First-principles data

AlB2-type TaB₂, (101̄1) facet / r²SCAN / E_surf 1.51 J/m²
Ti2RuOs (space group Fm-3m), (211) surface / r²SCAN / E_surf 3.19 J/m²
Au₂Ir₄Sc₃Lu₂K (space group P4/mmm), (0 0 1) facet / r²SCAN / E_surf 0.27 J/m²
GeS₂ (space group I4̄2d), (1 0 0) facet / r²SCAN / E_surf 0.09 J/m²
Na14Cd3Sb4O20 (space group P1), (2-11) surface / r²SCAN / E_surf 0.79 J/m²
WV (space group Cmmm), (0 6 1) facet / r²SCAN / E_surf 3.52 J/m²
Ga₂CoLi (space group Fm3̄m), (3 3 1) facet / r²SCAN+rVV10 / E_surf 1.32 J/m²
Ga₂Co₃Be₁₀Cu₅O₁₀ (space group P3m1), (101̄3) facet / r²SCAN / E_surf 1.61 J/m²
MgCu₁₄O₁₆ (space group P1̄), (0 0 1) facet / r²SCAN+U+rVV10 / E_surf 0.40 J/m²
Tl5Bi3O (space group I4/mcm), (213) surface / r²SCAN+rVV10 / E_surf 0.34 J/m²
double perovskite NbScBa₂O₆ (space group Fm3̄m), (2 1 1) facet / r²SCAN / E_surf 1.38 J/m²
alpha-CuV2O6 (space group P-1), (011) surface / r²SCAN+U+rVV10 / E_surf 1.14 J/m²